Simulation summary

Calculations on Ga₂Fe₃Mn₃ (Pmmm, no. 47) with r2SCAN yield a bulk elastic modulus of 122 GPa.
Calculations on a cubic Pt (111)/tetragonal SeO₂ (100) stack with r2SCAN+rVV10 with HSE06 band edges (remark: this method failed a lab check: a barrier's change between two metals on one substrate) yield an electron injection barrier of 1.08 eV and a hole injection barrier of 3.94 eV.
Calculations on cubic Ag (111) on rhombohedral RbSmO₂ (10-14), coincidence cell 2 with r2SCAN+rVV10 yield a shortest film–substrate distance of 2.37 Å and an interfacial dipole shift of 2.25 eV.
Calculations on cubic Al (111) on hexagonal Tb (10-10) with r2SCAN+rVV10 yield a work of separation W_sep of 2.48 J/m², a shortest film–substrate distance of 2.80 Å and an interfacial contact potential of 0.727 eV.
With r2SCAN with HSE06 band edges, we obtain for a Pt/AlGaSb₂ (001) Schottky junction (remark: this method failed a lab check: a barrier's change between two contacts on one III–V crystal; this method failed a lab check: a barrier's change between two nitrides or other such compounds on Si or Ge) an electron injection barrier of 0.620 eV and a hole injection barrier of 0.228 eV.
With r2SCAN+rVV10, we obtain for hexagonal MoP (10-10) on orthorhombic SrV₂O₆ (100) (remark: this method failed a lab check: work of separation) a work of separation W_sep of 0.464 J/m².
Calculations on hexagonal Be (0001) on trigonal Pd₃P₂S₈ (0001) with r2SCAN+rVV10 (remark: this method failed a lab check: work of separation) yield a work of separation W_sep of 1.01 J/m².
Calculations on 1L-arsenene supported on TiS₂ with r2SCAN+rVV10 yield a work of adhesion W_adh for rigid separation of 0.251 J/m², a sheet-to-surface distance of 3.34 Å, a contact work function of 5.99 eV and a change in vacuum level upon adsorption of the 2D material of -0.440 eV.
Calculations on NiTi on an amorphous ZrO₂ substrate with r2SCAN (remark: a learned potential made the glass) yield a separated-electrode WF of 3.55 eV and a work of adhesion Wad for rigid separation of 3.80 J/m².
With HSE06 + spin-orbit coupling, we obtain for the AlAs/AlₓGa₁₋ₓAs (x = 0.5) interface (substrate: AlAs(001)) a ΔEc (Al₀.₅Ga₀.₅As relative to AlAs) of 0.254 eV, a ΔEv (AlAs relative to Al₀.₅Ga₀.₅As) of -0.302 eV, a calculated bandgap of AlAs of 1.99 eV and a calculated bandgap of Al₀.₅Ga₀.₅As of 1.94 eV.
Calculations on hexagonal ZrB₂ (0001) on cubic InP (111)B with r2SCAN+rVV10 yield a shortest film–substrate distance of 2.55 Å and an interfacial dipole shift of -0.552 eV.
With r2SCAN+rVV10, we obtain for I4/mmm In(001) on P42/mmc PtS(101) a shortest film–substrate distance of 2.66 Å and an interfacial dipole shift of -1.19 eV.
Calculations on NbTa (Cmmm, no. 65) with r2SCAN yield an elastic shear modulus of 48 GPa and an elastic modulus (E) of 132 GPa.
Calculations on a cubic SrTl (110)/orthorhombic NaMgF₃ (010) stack with r2SCAN+rVV10 with HSE06 band edges (remark: this method failed a lab check: a barrier's change between two metals on one substrate) yield an electron injection barrier of 2.08 eV and a hole injection barrier of 7.53 eV.
Calculations on the scheelite-structured CaMoO₄ (001)–Fe (110) interface with r2SCAN+rVV10 yield a separation between the metal and substrate slabs of 1.38 Å.
With r2SCAN+rVV10, we obtain for Fm-3m TiN(100) on C2/m MgV2O6(201) (remark: this method failed a lab check: work of separation) a work of separation W_sep of 1.19 J/m².